Computed values

| compound | case | method | remark | result |
|---|---|---|---|---|
| formation of HCO* and H* from CHOH* on the Mo/N-terminated β-Mo2N(001) slab | - | harmonic transition-state theory on rev-vdW-DF2 | this method missed its lab check on barriers; the program warned about an electronic state | log10 of the forward rate constant in s⁻¹ at 200 °C 7.9; log10 of the forward rate constant in s⁻¹ at 300 °C 8.8; log10 of the forward rate constant in s⁻¹ at 400 °C 9.4 |
| the reaction NiO(acac)* → NiO* + acac* on Ni(111) | acac: acetylacetonate | harmonic transition-state theory on rev-vdW-DF2 | this method missed its lab check on barriers; the saddle has no imaginary mode on a rigid slab; DFT didn't follow the whole path | log10 of the forward rate constant in s⁻¹ at 200 °C 4.0; log10 of the forward rate constant in s⁻¹ at 300 °C 5.4; log10 of the forward rate constant in s⁻¹ at 400 °C 6.4; 300 °C reverse rate constant per site at unit coverages, log10(k/s⁻¹) 11.1 |
| CH3N* → CH3* + N* on the Si-terminated NiSi2(111) surface | - | harmonic transition-state theory on optB88-vdW//rev-vdW-DF2 | the same calculation in rev-vdW-DF2 missed its lab check on barriers | log10 of the forward rate constant in s⁻¹ at 200 °C -6.8; log10 of the forward rate constant in s⁻¹ at 300 °C -3.2; log10 of the forward rate constant in s⁻¹ at 400 °C -0.6; 300 °C reverse rate constant per site at unit coverages, log10(k/s⁻¹) -6.2 |
| reaction of adsorbed cyclo[C(CHCH)CHCHCHCHCH] with adsorbed O to adsorbed cyclo[C(CHCH)CCHCHCHCH] and OH on Mo(321) | - | harmonic transition-state theory on r2SCAN+rVV10//rev-vdW-DF2 | the same calculation in rev-vdW-DF2 missed its lab check on barriers; the barrier may be too low, as DFT didn't follow the whole path; a lower minimum lies just before the saddle | common logarithm of the rate constant of the forward reaction in s⁻¹ per site, at 200 °C and unit coverages -1.3; common logarithm of the rate constant of the forward reaction in s⁻¹ per site, at 300 °C and unit coverages 1.2; common logarithm of the rate constant of the forward reaction in s⁻¹ per site, at 400 °C and unit coverages 2.9 |
| the reaction CCHC(C)CHO* + O* → CCHC(C)CO* + OH* on Ru(10-11) | - | harmonic transition-state theory on optB88-vdW//rev-vdW-DF2 | the same calculation in rev-vdW-DF2 missed its lab check on barriers | common logarithm of the rate constant of the forward reaction in s⁻¹ per site, at 200 °C and unit coverages -3.5; common logarithm of the rate constant of the forward reaction in s⁻¹ per site, at 300 °C and unit coverages -0.7; common logarithm of the rate constant of the forward reaction in s⁻¹ per site, at 400 °C and unit coverages 1.3; 300 °C reverse rate constant per site at unit coverages, log10(k/s⁻¹) 4.6 |
| the reaction WCl5* + H* → WCl4* + HCl* on W(110) | - | harmonic transition-state theory on r2SCAN+rVV10//rev-vdW-DF2 | the same calculation in rev-vdW-DF2 missed its lab check on barriers; the barrier may be far too high, as the path may not begin at the reactant's lowest pose; only an estimate, as no saddle converged | common logarithm of the rate constant of the forward reaction in s⁻¹ per site, at 200 °C and unit coverages -10.7; common logarithm of the rate constant of the forward reaction in s⁻¹ per site, at 300 °C and unit coverages -6.0; common logarithm of the rate constant of the forward reaction in s⁻¹ per site, at 400 °C and unit coverages -2.8; 300 °C reverse rate constant per site at unit coverages, log10(k/s⁻¹) 7.4 |
| Si2H6* → SiH3SiH2* + H* on acac-precovered Rh(111) (1.9 acac/nm²) | 1.57 nm² cell, acac: acetylacetonate | harmonic transition-state theory on r2SCAN+rVV10//rev-vdW-DF2 | the same calculation in rev-vdW-DF2 missed its lab check on clean surfaces' barriers; an adsorbed state may be short-lived; only a state on top of the layer, and a chemisorbed one may have been missed; it may split as it lands; the saddle is mainly another motion than the bond's breaking; the slab's lower magnetic state isn't used | log10 of the forward rate constant in s⁻¹ at 200 °C 7.8; log10 of the forward rate constant in s⁻¹ at 300 °C 8.3; log10 of the forward rate constant in s⁻¹ at 400 °C 8.7 |
| elementary step SiH3I* → SiH3* + I* at the Ni/Si-terminated (111) surface of NiSi | - | harmonic transition-state theory on RPBE//rev-vdW-DF2 | the saddle is mainly another motion than the bond's breaking; the reactant is unbound in this method, so this means little | log10 of the forward rate constant in s⁻¹ at 200 °C 8.2; log10 of the forward rate constant in s⁻¹ at 300 °C 8.8; log10 of the forward rate constant in s⁻¹ at 400 °C 9.2 |
| reaction HI* → H* + I* on Al-terminated θ-CuAl2(001) precovered with 10.9 F per nm² | 1.46 nm² cell | harmonic transition-state theory on r2SCAN+rVV10//rev-vdW-DF2 | the same calculation in rev-vdW-DF2 missed its lab check on clean surfaces' barriers; the surface itself rearranges; the layer rearranges into a lower form than its reference; the layer has a lower arrangement that the search missed; counts from the reactant's rearranged layer; the top may be too high, as its layer is in a higher form than the reactant's; the search may have missed a lower arrangement of the layer; may include a further rebuilding of the surface; only an estimate, as no saddle converged | log10 of the forward rate constant in s⁻¹ at 200 °C 13.0; log10 of the forward rate constant in s⁻¹ at 300 °C 13.1; log10 of the forward rate constant in s⁻¹ at 400 °C 13.1 |
| CH3CC* → CH2CC* + H* on C49 TiSi2(021) (Si-terminated, a < c < b setting) | - | harmonic transition-state theory on optB88-vdW//rev-vdW-DF2 | the same calculation in rev-vdW-DF2 missed its lab check on barriers | log10 of the forward rate constant in s⁻¹ at 200 °C 1.6; log10 of the forward rate constant in s⁻¹ at 300 °C 3.5; log10 of the forward rate constant in s⁻¹ at 400 °C 4.8; 300 °C reverse rate constant per site at unit coverages, log10(k/s⁻¹) 4.5 |
| c-[C(CHC)CHCHCHCH]* → CHCHCHCHCCHC* on Ir(111) | - | harmonic transition-state theory on RPBE//rev-vdW-DF2 | - | log10 of the forward rate constant in s⁻¹ at 200 °C 0.4; log10 of the forward rate constant in s⁻¹ at 300 °C 2.6; log10 of the forward rate constant in s⁻¹ at 400 °C 4.2; log10 of the reverse rate constant in s⁻¹ at 300 °C 2.9 |
| SiClI3* → SiI3* + Cl* on the Si-terminated Mo3Si(110) surface | - | harmonic transition-state theory on r2SCAN+rVV10//rev-vdW-DF2 | the same calculation in rev-vdW-DF2 missed its lab check on barriers; only an estimate, as no saddle converged; further bonds break past the saddle | log10 of the forward rate constant in s⁻¹ at 200 °C 4.3; log10 of the forward rate constant in s⁻¹ at 300 °C 5.9; log10 of the forward rate constant in s⁻¹ at 400 °C 7.0; 300 °C reverse rate constant per site at unit coverages, log10(k/s⁻¹) 3.8; log10 γ at 300 °C, γ = reaction probability per gas-surface collision 0.0 |
| dissociation of adsorbed cyclo[CH2CH2CH2CH2CH2CH2CHCH] into cyclo[CH2CH2CH2CHCH2CH2CHCH]* and H* on Al/Ir-terminated IrAl(110) | - | harmonic transition-state theory on rev-vdW-DF2 | this method missed its lab check on barriers | log10 of the forward rate constant in s⁻¹ at 200 °C 0.7; log10 of the forward rate constant in s⁻¹ at 300 °C 2.7; log10 of the forward rate constant in s⁻¹ at 400 °C 4.2; 300 °C reverse rate constant per site at unit coverages, log10(k/s⁻¹) 5.2; log10 γ at 300 °C, γ = reaction probability per gas-surface collision -1.9 |
| splitting of surface-bound CH3C(O)2CHC(CH3)O into surface-bound acac and one O adatom on the (0001) face of cobalt | acac: acetylacetonate | harmonic transition-state theory on optB88-vdW//rev-vdW-DF2 | the same calculation in rev-vdW-DF2 missed its lab check on barriers | log10 of the forward rate constant in s⁻¹ at 200 °C 12.1; log10 of the forward rate constant in s⁻¹ at 300 °C 12.3; log10 of the forward rate constant in s⁻¹ at 400 °C 12.4; 300 °C reverse rate constant per site at unit coverages, log10(k/s⁻¹) 4.5 |
| reaction CCHCHC* → CHCHC* + C* on Mo/Si-terminated tetragonal MoSi2(110) | - | harmonic transition-state theory on RPBE//rev-vdW-DF2 | the surface itself rearranges; a much lower path may exist | log10 of the forward rate constant in s⁻¹ at 200 °C -6.2; log10 of the forward rate constant in s⁻¹ at 300 °C -2.7; log10 of the forward rate constant in s⁻¹ at 400 °C -0.3; 300 °C reverse rate constant per site at unit coverages, log10(k/s⁻¹) -3.8 |
| reaction TaF5* + H* → TaF4* + HF* on Si-terminated TaSi2(10-12) | - | harmonic transition-state theory on rev-vdW-DF2 | this method missed its lab check on barriers; the barrier may be too low, as DFT didn't follow the whole path | common logarithm of the rate constant of the forward reaction in s⁻¹ per site, at 200 °C and unit coverages -4.9; common logarithm of the rate constant of the forward reaction in s⁻¹ per site, at 300 °C and unit coverages -1.8; common logarithm of the rate constant of the forward reaction in s⁻¹ per site, at 400 °C and unit coverages 0.4; 300 °C reverse rate constant per site at unit coverages, log10(k/s⁻¹) 5.9 |
| reaction Co(acac)2* → Co(CH3C(O)CHC(CH2)O)(acac)* + H* on Si-terminated CoSi2(111) | acac: acetylacetonate | harmonic transition-state theory on r2SCAN+rVV10//rev-vdW-DF2 | the same calculation in rev-vdW-DF2 missed its lab check on barriers; may be bound too weakly, as this method favours another spin | log10 of the forward rate constant in s⁻¹ at 200 °C 8.2; log10 of the forward rate constant in s⁻¹ at 300 °C 9.3; log10 of the forward rate constant in s⁻¹ at 400 °C 10.0; 300 °C reverse rate constant per site at unit coverages, log10(k/s⁻¹) 5.0; log10 γ at 300 °C, γ = reaction probability per gas-surface collision 0.0 |
| the reaction CH3CCH* → CH3C* + CH* on Al/Ni-terminated NiAl(110) | - | harmonic transition-state theory on rev-vdW-DF2 | this method missed its lab check on barriers | log10 of the forward rate constant in s⁻¹ at 200 °C -3.2; log10 of the forward rate constant in s⁻¹ at 300 °C -0.4; log10 of the forward rate constant in s⁻¹ at 400 °C 1.6; 300 °C reverse rate constant per site at unit coverages, log10(k/s⁻¹) 4.9; log10 γ at 300 °C, γ = reaction probability per gas-surface collision -0.6 |
| CH3OH* → CH3O* + H* on the Si-terminated Mo5Si3(110) surface | - | harmonic transition-state theory on rev-vdW-DF2 | this method missed its lab check on barriers | log10 of the forward rate constant in s⁻¹ at 200 °C 10.0; log10 of the forward rate constant in s⁻¹ at 300 °C 10.5; log10 of the forward rate constant in s⁻¹ at 400 °C 10.8; 300 °C reverse rate constant per site at unit coverages, log10(k/s⁻¹) -0.4; log10 γ at 300 °C, γ = reaction probability per gas-surface collision -1.2 |
| reaction Co(acac)3* → Co(CH3C(O)CHC(CH2)O)(acac)2* + H* on Co/Si-terminated CoSi(100) | acac: acetylacetonate | harmonic transition-state theory on optB88-vdW//rev-vdW-DF2 | the same calculation in rev-vdW-DF2 missed its lab check on barriers | log10 of the forward rate constant in s⁻¹ at 200 °C 4.4; log10 of the forward rate constant in s⁻¹ at 300 °C 5.7; log10 of the forward rate constant in s⁻¹ at 400 °C 6.6; 300 °C reverse rate constant per site at unit coverages, log10(k/s⁻¹) -4.0; log10 γ at 300 °C, γ = reaction probability per gas-surface collision 0.0 |